orthorhombic IrPtCu2Al4 (Cmm2) by r²SCAN => E_f -0.7 eV atom⁻¹
monoclinic Au3Cu2Ag (C2/m) by HSE06 => E_f -0.1 eV atom⁻¹
orthorhombic Ra2Be4As3P (Amm2) by PBEsol => E_f -0.6 eV atom⁻¹
cubic Mg6Al2N (Fm-3m) by WC => E_f -0.2 eV atom⁻¹
cubic TiNb (Fd-3m) by HSE06 => E_f 0.1 eV atom⁻¹
hexagonal BaAlSn (P-6m2) by LDA => E_f -0.5 eV atom⁻¹
rhombohedral CdSnO3 (R3c) by LDA => E_f -1.8 eV atom⁻¹
half-Heusler MgCuSn by vdW-DF (remark: doubtful: it includes the strain energy of another functional's geometry) => E_f -0.1 eV atom⁻¹
orthorhombic ordered Ge0.5Si0.5O2 (P222_1) by AM05 (remark: doubtful: it includes the strain energy of another functional's geometry) => E_f -2.2 eV atom⁻¹
Mg2Cd2Zn2SeS5 (P1) by SevenNet-l3i5 (machine-learned potential) => E_f -0.9 eV atom⁻¹
orthorhombic InAl6P7 (Imm2) by r²SCAN => E_f -0.7 eV atom⁻¹
hexagonal antiperovskite Ba3NSb by PBEsol => E_f -0.9 eV atom⁻¹
orthorhombic Ir2AgZn3 (Cmmm) by optB86b-vdW (remark: doubtful: it includes the strain energy of another functional's geometry) => E_f -0.1 eV atom⁻¹
trigonal CsRb3K2As2 (P3m1) by PET-OMAD-S (machine-learned potential) => E_f -0.3 eV atom⁻¹
tetragonal Fr2RbBiH2F4 (I4/mmm) by r²SCAN+D3(BJ) => E_f -1.9 eV atom⁻¹
trigonal In5AlSb3As3 (P3m1) by r²SCAN => E_f -0.3 eV atom⁻¹